| crystal | space group | functional | incompressibility [GPa] |
|---|---|---|---|
| BaGeO3 | P-1 | r²SCAN | 58 |